First-principles data

Q: What does r²SCAN+rVV10 give for a free-standing Hf0.5Zr0.5O2 slab (parent phase: polar orthorhombic Pca21, orientation: (001), cation layers: 2) (polar axis c, Hf and Zr in alternate planes, bare, faces named by its polarization as cut) (remark: not checked against measurements; the film left that phase as it relaxed, and what it became depends on the search)?
A: The avg. cation Bader charge, cation layer no. 1 from positive polar face is 2.59 e and the avg. cation Bader charge, cation layer no. 2 from positive polar face is 2.59 e.

Q: What does r²SCAN+rVV10 give for a free-standing (001) film of 6 cation layers cut from polar orthorhombic (Pca21) ZrO2 (polar axis c, with 2 × (OH⁻ added on the positive face and H⁺ added on the negative face) per 27 Å² cell, faces named by its polarization as cut) (remark: not checked against measurements; the film left that phase as it relaxed, and what it became depends on the search)?
A: The avg. cation Bader charge, cation layer no. 1 from positive polar face is 2.65 e, the avg. cation Bader charge, cation layer no. 2 from positive polar face is 2.67 e, the avg. cation Bader charge, cation layer no. 3 from positive polar face is 2.67 e, the avg. cation Bader charge, cation layer no. 4 from positive polar face is 2.67 e, the avg. cation Bader charge, cation layer no. 5 from positive polar face is 2.67 e and the avg. cation Bader charge, cation layer no. 6 from positive polar face is 2.65 e.

Task: estimate the r²SCAN+rVV10 result for a free-standing (0001) film of 2 cation layers cut from wurtzite (P63mc) GaN (2×2 cell, with 3 × (F⁻ added on the positive face and H⁺ added on the negative face) per 35 Å² cell) (remark: not checked against measurements).
Answer: avg. cation Bader charge, cation layer no. 1 from positive polar face 1.76 e and avg. cation Bader charge, cation layer no. 2 from positive polar face 1.63 e

Q: What does r²SCAN+rVV10 give for a free-standing (001) film of 6 cation layers cut from polar orthorhombic (Pca21) HfO2 (polar axis c, with 4 H2O taken up on each face per 26 Å² cell, faces named by its polarization as cut) (remark: not checked against measurements; the film left that phase as it relaxed, and what it became depends on the search)?
A: The avg. cation Bader charge, cation layer no. 1 from positive polar face is 2.68 e, the avg. cation Bader charge, cation layer no. 2 from positive polar face is 2.65 e, the avg. cation Bader charge, cation layer no. 3 from positive polar face is 2.65 e, the avg. cation Bader charge, cation layer no. 4 from positive polar face is 2.65 e, the avg. cation Bader charge, cation layer no. 5 from positive polar face is 2.65 e and the avg. cation Bader charge, cation layer no. 6 from positive polar face is 2.68 e.

Q: What does r²SCAN+rVV10 give for free-standing wz-AlN(10-10) (bulk space group P6_3mc, thickness of 6 cation layers) (2×1 cell, with 1 NH3 taken up on each face per 31 Å² cell) (remark: not checked against measurements)?
A: The cation Bader charge averaged over cation layer 1 on both sides (layer 1 = outermost) is 2.40 e, the cation Bader charge averaged over cation layer 2 on both sides (layer 1 = outermost) is 2.41 e and the cation Bader charge averaged over cation layer 3 on both sides (layer 1 = outermost) is 2.42 e.

Q: What does r²SCAN+rVV10 give for the 10-cation-layer rutile (P42/mnm) TiO2(001) slab in vacuum (2×2 cell, with 2 H2O taken up on each face per 84 Å² cell) (remark: not checked against measurements)?
A: The cation Bader charge averaged over cation layer 1 on both sides (layer 1 = outermost) is 2.27 e, the cation Bader charge averaged over cation layer 2 on both sides (layer 1 = outermost) is 2.30 e, the cation Bader charge averaged over cation layer 3 on both sides (layer 1 = outermost) is 2.34 e, the cation Bader charge averaged over cation layer 4 on both sides (layer 1 = outermost) is 2.35 e and the cation Bader charge averaged over cation layer 5 on both sides (layer 1 = outermost) is 2.36 e.